{"formula": "BaTiO3 in the perovskite structure with 4 Na and 4 Nb substituting for Ba and Ti, respectively, per 8 f.u.", "case": "one quasi-random cell, stress-free, space group Cc", "xc": "r²SCAN+rVV10", "remark": "not checked against measurements", "effective coordination number of Na": 9.4, "largest displacement of Na from its ideal site [Å]": 0.42, "mean bond length of Ti [Å]": 1.937, "shortest bond of Ti [Å]": 1.792, "effective coordination number of Ti": 5.1, "largest displacement of Ti from its ideal site [Å]": 0.24}